Computed values

## CaCN2 (Pnma)
r2SCAN results
calculated band gap: 4.57 eV